When the Li<sub>Ga</sub>–S<sub>N</sub> center in hexagonal gallium nitride (charge 0, spin 1/2, about Cs symmetry, nucleus: Ga with 4 N at 1.94 to 1.95 Å, 3.52 Å from the atom with the most spin) is calculated with PBEsol on HSE06 geometries, the quadrupole coupling eQVzz/h of ⁶⁹Ga is 1.83 MHz and the net spin on the atom (in its Voronoi cell) is -0.001 electrons.